When CuAgSc$_2$S$_4$ [I$\bar{4}$] (superlattice with a 1 + 1 repeat) is calculated with MACE-MPA-0 (machine-learned potential), the elastic Debye temperature is 202.5 K.